## low quartz (SiO2), Zr–Hf defect pair (Zr_Si–Hf_Si)
PBE0 results
binding energy (positive if they attract) (Hf_Si(0) + Zr_Si(0) → Hf_Si–Zr_Si(0)): -0.25 eV
binding energy (positive if they attract) (Hf_Si(0) + Zr_Si(-1) → Hf_Si–Zr_Si(-1)): 0.24 eV

## ordered Hf0.5Zr0.5O2 (space group Pc), Y–Sc defect pair (Y_Hf–Sc_Hf), an ordered alloy
DFT-HSE06 results
remark: the host may rearrange around Sc_Hf–Y_Hf(+1); the host may rearrange around Sc_Hf(+1)
binding energy (positive if they attract) (Sc_Hf(+1) + Y_Hf(0) → Sc_Hf–Y_Hf(+1)): 0.67 eV

## hexagonal La2O3, vacancy–Y defect pair (V_O–Y_La)
DFT-HSE06 results
binding energy (positive if they attract) (Y_La(0) + v_O(+2) → Y_La–v_O(+2)): 0.39 eV
binding energy (positive if they attract) (Y_La(0) + v_O(+1) → Y_La–v_O(+1)): 0.13 eV
binding energy (positive if they attract) (Y_La(0) + v_O(0) → Y_La–v_O(0)): 0.12 eV
binding energy (positive if they attract) (Y_La(0) + v_O(-2) → Y_La–v_O(-2)): 0.06 eV

## Si2N2O (space group Cmc21), B on Si's site next to C on N's site
DFT-HSE06 results
remark: B_Si–C_N can rearrange into a lower defect
binding energy (positive if they attract) (B_Si(0) + C_N(0) → B_Si–C_N(0)): 0.70 eV
binding energy (positive if they attract) (B_Si(-1) + C_N(0) → B_Si–C_N(-1)): 0.32 eV
binding energy (positive if they attract) (B_Si(-1) + C_N(-1) → B_Si–C_N(-2)): -1.10 eV